{"formula": "Hf3Nb2In3", "sg": "Immm", "xc": "DFT (r2SCAN)", "electrons per atom (filled shells, In 5p)": 2.3, "band centre from the Fermi level (filled shells, In 5p) [eV]": -2.85}
{"formula": "Sr2Ca2Zn", "sg": "I4/mmm", "xc": "DFT (r2SCAN)", "net moment [μB/atom]": 0.03}
{"formula": "KAuO2", "sg": "Cmcm", "xc": "hybrid DFT (HSE06)", "theoretical band gap [eV]": 3.23}
{"formula": "C14H18CdO12S2", "sg": "P-1", "xc": "r2SCAN+rVV10", "mean electron mass [m_e]": 2.70}
{"formula": "Zr6GaSn", "sg": "Pm-3", "xc": "DFT (r2SCAN)", "bulk modulus [GPa]": 105}
{"formula": "Ca3Co2O6", "sg": "C2/c", "xc": "r2SCAN+U", "mean Bader basin volume (Ca) [Å³]": 11.1, "mean Bader basin volume (Co) [Å³]": 7.9, "mean Bader basin volume (O) [Å³]": 12.3}
{"formula": "Si5H8Cl4", "sg": "I-4", "xc": "r2SCAN+rVV10", "electrons per atom (filled shells, Si 3p)": 2.4, "electrons per atom (filled shells, H 1s)": 1.1, "band centre from the valence band top (filled shells, H 1s) [eV]": -3.22, "electrons per atom (filled shells, Cl 3p)": 5.4, "band centre from the valence band top (filled shells, Cl 3p) [eV]": -2.29}
{"formula": "C36 NbZn2", "sg": "P63/mmc", "xc": "DFT (r2SCAN)", "nearest neighbours (Zn–Zn) [Å]": 2.42, "nearest neighbours (Nb–Zn) [Å]": 2.91}